compound, symmetry, system, functional, remark, result
Hf₂ZrN, "Cmmm, No. 65", "C atom occupying a N lattice site, 1 in 9", r²SCAN, -, DOS within ~0.4 eV of E_F 0.521 states/eV per atom
CrMn₂Co, "P4/mmm, No. 123", -, r²SCAN, doubtful, DOS within ~0.4 eV of E_F 0.363 states/eV per atom; DOS spin polarization near E_F 50.50 %; maximum spin magnetic moment on a single atom 3.320 Bohr magnetons
Pd₂Au₂AgCu₂, "C2/m, No. 12", "neutral Pd vacancy defect, 28-atom cell", HSE06, -, DOS within ~0.4 eV of E_F 0.230 states/eV per atom
L12 TaCo₃, -, "Hf atom occupying a Ta lattice site, 1 in 8", r2SCAN+SOC, -, DOS within ~0.4 eV of E_F 0.833 states/eV per atom